DFT results

crystal	space group	system	theory	remark	result
transition state of the gas-phase protolysis YCp3 + HCOOH → Y(HCOO)Cp2 + CpH	-	along the singlet reaction coordinate	ωB97X-D3(BJ)	-	breaking Y–C bond length 2.73 angstrom; Mayer bond order (MBO) of the Y–C bond being broken 0.84; breaking H–O bond length 1.25 angstrom; Mayer bond order (MBO) of the H–O bond being broken 0.43; incipient Y–O bond distance 2.31 angstrom; Mayer bond order (MBO) of the Y–O bond being formed 0.45
amorphous multicomponent oxide with In, Ga and Zn cations in a mole ratio of 2:1:3	-	O atom (bonded to 2 In and 2 Zn; to 2 In and 1 Zn without the defect; 2.73 Å from the defect) at interstitial H (charge -1; as a hydroxyl; nearest metals Zn at 2.6 Å, Zn at 2.6 Å, In at 2.6 Å, In at 2.8 Å and In at 2.8 Å)	r2SCAN	not checked against measurements; a learned potential made the glass; it may ionize in a larger cell; metals trap two of the electrons, and in HSE06 such forms are almost never as stable as charge +1; includes a lasting rearrangement of the glass; without the cell's charged background, about 0.2 eV higher per unit of positive charge; with the core hole its sign may differ	O 1s binding energy shift in the initial-state approximation, relative to the O mean in the pristine film 0.07 eV; initial-state ΔBE(O 1s) vs. the same atom without the defect 0.29 eV
β-Si3N4(10-10) with 4.5 NH2 and 4.5 NH per nm²	-	band of the rock of CH3 bonded to N (the highest in wavenumber of 3 such; 3 modes per cell) at the reacting site after the step N-H* + Hf(NMe2)4 → N-Hf(NMe2)3* + HNMe2, 1.3 nm² cell	PBEsol	not checked against measurements; the product may have lower forms	out-of-plane IR intensity per cell 23 km/mol
H/Ru(0001) (1 ML, fcc hollow)	-	Hf atom (in a molecule with no bond to the surface; bonded to 4 I) of intact adsorbed HfI4, areal coverage of 0.99 per square nanometer	r2SCAN ΔSCF on r2SCAN+rVV10 geometries	its lab check passed, but had no case like this; its calibration, in a metal, may not carry over; a charge-transfer final state, so the main line may lie higher; less sure for a transition metal in a compound	Hf 4f7/2 core-level binding energy relative to EF (calibrated against one experimental peak) 16.58 eV
ferroelectric orthorhombic HfO₂	-	substitutional carbon on the oxygen site, 4-fold Hf-coordinated O site, mean distance 2.18 Å, total magnetic moment 0 μB for q = +6 and 1 μB for q = +5, metastable configuration for q = +5	HISS	it has rearranged away from the named sites; one charge is never the lowest (negative U); an unsure charge correction; a lower structure may be missing; such values missed their lab check	vertical emission energy for radiative electron capture at charge state +6 0.90 eV; vertical excitation energy from the defect level to the CBM, initial charge state +5 3.40 eV; vertical emission energy for recombination of a valence band hole with the defect in charge state +5 3.57 eV; vertical hole photoionization energy of the defect in charge state +6 6.07 eV
reaction SiH3N(CH3)2* → N(CH3)2* + SiH3* on Si-terminated C54-TiSi2(111) precovered with 3.7 N(CH3)2 per nm²	-	simulation cell of 1.36 nm² in the surface plane	RPBE//rev-vdW-DF2	an adsorbed state may be short-lived; it may split as it lands; the layer rearranges into a higher form than its reference, and a lower one may exist; the barrier may be far too high, as the top wasn't joined to the reactant; no saddle, as the path falls straight to the products; the reactant is unbound in this method, so this means little	maximum energy along the proposed reaction path, relative to the adsorbed reactant 1.89 eV
non-crystalline Ga-Zn oxide of metal composition Ga:Zn = 5:1	-	O vacancy (charge +1)	HSE06 on r2SCAN geometries	not checked against measurements; a learned potential made the glass; such forms are almost never the stable ones; some sites may ionize in a larger cell; some sites aren't minima in HSE06	second-moment width √M2 of the whole EPR spectrum from In, Ga and H hyperfine couplings (mean value for 32 sites) 98.8 mT; standard deviation σ of the entire electron paramagnetic resonance spectrum due to indium, gallium and hydrogen hyperfine splittings, smallest of 32 sites 41.7 mT; total In, Ga and H hyperfine broadening of the ESR signal (1σ), highest of 32 sites 176.2 mT; SD (1σ) of the rms width of the whole EPR hyperfine pattern (In, Ga and H nuclei, 32 sites) 36.8 mT
amorphous InGaZnO4 of low density (5.53 g/cm³)	-	In atom (with a share of the trapped electrons; neighbours O at 2.09, 2.10 and 2.18 Å; nearest metal In at 2.81 Å; 2.47 Å from the defect) at an O vacancy holding one H (charge -1; as H on metal; the missing O was bonded to 3 In and 1 Zn; nearest metals Zn at 2.1 Å, In at 2.3 Å, In at 2.5 Å, In at 2.5 Å and In at 2.8 Å)	r2SCAN	a learned potential made the glass; it may ionize in a larger cell; metals trap two of the electrons, and in HSE06 such forms are almost never as stable as charge +1	number of s electrons gained within the atom's sphere on introducing the defect 0.15
hexagonal La₂O₃	-	germanium–nitrogen complex (Ge_La–N_O), charge +3, spin 1/2, on the O site with 4 La at a mean 2.39 Å, about C1 symmetry, nucleus: La with 7 O at 2.30 to 2.82 Å, 3.64 Å from the atom with the most spin	PBEsol on HSE06 geometries	the isotropic part lacks core polarization	isotropic part of the ¹³⁹La hyperfine tensor 7.56 MHz; anisotropic ¹³⁹La hyperfine coupling constant b (A∥ = a + 2b) 4.77 MHz
dissociation of adsorbed CH₃CH₂I into adsorbed CH₃CHI and H on CO-precovered Ir(111) (7.8 CO per nm²)	-	simulation cell of 1.03 nm² in the surface plane	harmonic transition-state theory on r2SCAN+rVV10//rev-vdW-DF2	the same calculation in rev-vdW-DF2 missed its lab check on clean surfaces' barriers; the layer rearranges into a higher form than its reference, and a lower one may exist; an adsorbed state may be short-lived; the barrier may be too high, as the path starts above the reactants' lowest state	log₁₀(k_−1/s⁻¹), reverse step, per site with θ = 1 for each reacting adsorbate, T = 300 °C 3.0
bare Cu(110)	-	ordered monolayer of the phosphonic acid C12H27O3P (R-PO(OH)2 → RPO3H* + ½ H2, R = dodecyl), 3.72 molecules per nm², 1 per cell	rev-vdW-DF2	not checked against measurements	work function of the bare surface 4.73 eV
amorphous In-Zn oxide (In:Zn = 1:3)	-	O atom (bonded to 1 In and 2 Zn at 1.95 to 2.12 Å), defect-free, quenched sample 7	LAK on r2SCAN geometries	such values missed their lab check; a learned potential made the glass; the sign means little, as η is near 1	¹⁷O quadrupole coupling constant (C_Q) -2.24 MHz
C	Fd-3m	O on C's site next to a vacancy of C, net spin 2 μB at charge 0 and 3 μB at charge -1	DD-r2SCAN	the spin is unsure; such values missed their lab check	photoluminescence linewidth at 0 K for recombination of a valence-band hole with the defect in charge state -1 0.29 eV
α-quartz GeO₂	-	aluminum–silicon complex (Al_Ge–Si_Ge), charge +1, spin 1, about C1 symmetry, nucleus: O with 1 Si at 1.70 Å and 1 Al at 1.82 Å, 2.87 Å from the atom with the most spin	r2SCAN on HSE06 geometries	in a test radical the isotropic part was over 25% off the all-electron value	Fermi contact hyperfine coupling a_iso of ¹⁷O -37.3 MHz; A_dip(¹⁷O) (A∥ = A_iso + 2A_dip) -48.3 MHz
Cu self-diffusion along the coincidence interface of Cu(111) with O-terminated α-Al2O3(0001)	-	periodic interface cell with 13:4 surface cells, 13.9° between the lattices, Al₂O₃ strain -4.2% × -4.2%	PBEsol	the same calculation in r2SCAN missed its lab check; an idealized interface; may depend on the cell's width; not relaxed in its magnetic state	Q = E_f + Em along [-101] (E_f = 0 if no defect must form) 1.19 eV; Q = E_f + Em along [1-21] (E_f = 0 if no defect must form) 1.19 eV; activation energy difference relative to bulk diffusion, along the easiest direction -0.88 eV
non-crystalline In-Ga oxide of metal composition In:Ga = 1:5	-	O atom (bonded to 3 Ga; 3.84 Å from the defect) at an O vacancy (charge +2; the missing O was bonded to 1 In and 2 Ga; nearest metals Ga at 2.4 Å, Ga at 2.6 Å, In at 2.6 Å, In at 3.0 Å and Ga at 3.1 Å)	r2SCAN	not checked against measurements; a learned potential made the glass; includes a lasting rearrangement of the glass; without the cell's charged background, about 0.2 eV higher per unit of positive charge; with the core hole its sign may differ	O 1s binding energy shift in the initial-state approximation, relative to the O mean in the pristine film -0.19 eV; initial-state ΔBE(O 1s) vs. the same atom without the defect 0.21 eV
solid Pt(C9H12F6NO2)2 (C9H12F6NO2 has SMILES COCCN=C(C)CC([O-])(C(F)(F)F)C(F)(F)F)	-	hypothetical molecular crystal isostructural with the Pd analogue, space group P-1, 1 f.u. per primitive cell	r2SCAN-D4//rev-vdW-DF2	the same calculation in rev-vdW-DF2 missed its lab check on differences between like compounds	electronic sublimation energy (no vibrational corrections) 154.5 kJ mol⁻¹; sublimation enthalpy ΔH_sub at 298 K 148.7 kJ mol⁻¹; D4 dispersion contribution to the static sublimation energy 87.5 kJ mol⁻¹
a-Al₂O₃/a-SiO₂ stack	-	O atom (bonded to 1 H at 1.02 Å, 1 Si at 1.75 Å and 1 Al at 1.85 Å; bonded to the added H; 0.5 Å into the amorphous SiO2 from the interface) at interstitial H (charge +1; 0.1 Å into the amorphous Al2O3 from the interface) in a stack	HSE06 ΔSCF	atoms' shifts narrowly missed their lab check; one small model of the interface; includes a wider rearrangement of the stack; includes this model's interface dipole	O 1s BE shift (reference: mean peak position inside the amorphous Al₂O₃, defect absent) 2.60 eV
bilayer of GaSe-type Ga2SSe (S-Ga-Ga-Se from the bottom) on SnS2 sliding from AbC AccA to AbC BaaB stacking	-	stacking written from the bottom layer up, anion sites capitalized, lattice mismatch fully accommodated by strain	r2SCAN+rVV10	not checked against measurements	lattice parameter 3.660 angstrom; SnS₂ layer biaxial strain 0.13 %; biaxial strain of the GaSe-type Ga2SSe (S-Ga-Ga-Se from the bottom) layer -0.12 %; magnitude of the electrostatic potential step across a lone GaSe-type Ga2SSe layer on this lattice 0.216 V; change in the electrostatic potential jump, upper minus lower vacuum -32.7 mV; switchable out-of-plane polarization P_2D (half the absolute change in dipole per area) 0.145 pC/m
short-circuited Rh(001)/Hf₀.₅Zr₀.₅O₂(001)/Rh(001) capacitor with the film in the ferroelectric Pca2_1 phase	-	8 cation planes in the ordered alloy film, lattice mismatch taken up by straining the fcc rhodium, sharp-interface monodomain model, polarization relative to the cubic fluorite parent	PBEsol in Quantum ESPRESSO on r2SCAN+rVV10 geometries	not checked against measurements; the electrode is strained by up to 6.2%; an electrode reconstructed	E⊥ in the film (normal to the film plane, negative if opposing P) 3.8 MV/cm
an SnS-type monolayer of PbGeSSe (Ge and Se above, Pb and S below)	-	relaxed from a polar start	HSE06 on r2SCAN+rVV10 geometries	not checked against measurements	calculated band-gap energy 1.58 eV
(101)-oriented α-cristobalite SiO₂ with surface concentrations of 2.4 × 10¹⁴ OSi(CH3)3/cm² and 2.4 × 10¹⁴ OH/cm²	-	C atom (in a molecule with no bond to the surface; bonded to H, 2 C and Zr; one of 5 alike) of intact adsorbed ZrCp(NMe2)3, areal coverage of 0.61 per square nanometer	HSE06 ΔSCF on r2SCAN+rVV10 geometries	its lab check passed, but had no case like this; one of several forms of this termination	C 1s core-level binding energy (CLBE, from the surface's pre-adsorption vacuum level, aligned to one measured peak) 289.23 eV
gas-phase ligand exchange Ir(EtCp)(CO)2 + AlH3 → IrH(CO)2 + AlH2(EtCp)	-	-	transition-state theory with Eckart tunneling on PBE0-D3(BJ)//ωB97X-D3(BJ)	not checked against measurements; in ωB97M-V at 300 °C it's limited by the products' separation, so only an upper bound; one step's saddle wasn't found in DFT	log10 k at 100 °C (high-pressure limit, k in cm³ molecule⁻¹ s⁻¹) -22.4; log10 k at 200 °C (high-pressure limit, k in cm³ molecule⁻¹ s⁻¹) -19.1; log10 k at 300 °C (high-pressure limit, k in cm³ molecule⁻¹ s⁻¹) -17.0; log10 k at 400 °C (high-pressure limit, k in cm³ molecule⁻¹ s⁻¹) -16.1
cubic GaAs	-	arsenic–gallium complex (As_Ga–Ga_As), charge 0, atom: As with 4 Ga at 2.44 to 2.49 Å, 3.9 Å from the defect	HSE06 ΔSCF on r2SCAN geometries	such values missed their lab check; one k-point can split like atoms by about 0.3 eV	As 3d core-level shift relative to the perfect crystal -0.18 eV